Computed values

formula & symmetry & functional & lowest optical phonon at the zone centre (negative if imaginary) [cm⁻¹] \\
\hline
Ti2Pt & I4/mmm & PBEsol & 147.3 \\